Computed values

## clinopyroxene MgGeO₃, boron on the germanium site (B_Ge), 25% B doping
HISS results
computed gap between filled and empty levels: 3.884 eV
net spin moment of the cell: 1 μB
largest spin moment on one atom: 0.708 μB

## NbPt6Ni2, (100) film, about 11 Å thick (on the ordered crystal's own axes), with Ir for the outermost Pt
r²SCAN results
density of states within about 0.2 eV of the Fermi level: 1.028 states/eV per atom

## Mn₂RuZnN in P4/mmm, magnesium on the zinc site (Mg_Zn), substitution level 1/8
PBEsol+DMFT results
largest lasting moment of a d shell in the paramagnet: 2.397 μB
largest instantaneous moment of a d shell: 2.882 μB

## Pd₂InSb in P-6m2, gallium on the antimony site (Ga_Sb), substitution level 1/8
rMS-RPBEl results
density of states within about 0.4 eV of the Fermi level: 0.448 states/eV per atom

## Pd₁₂Sn₃Bi in P4/mmm, neutral palladium-on-tin antisite (Pd_Sn) (site 2 of 2), 32-atom supercell
r²SCAN results
density of states within about 0.4 eV of the Fermi level: 0.556 states/eV per atom

## Mg2CdZn2Se5 in R3m, (11-20) surface, 4.1 Å film
HLE16 results
electron affinity: 3.84 eV

## Ni₁₀Sn₃ in P6₃/m, indium on the tin site (In_Sn), substitution level 1/6
MS0 results
density of states within about 0.4 eV of the Fermi level: 1.137 states/eV per atom

## SrCu₃Ge₂ in P6₃/mmc
r²SCAN results
density of states within about 0.4 eV of the Fermi level: 0.379 states/eV per atom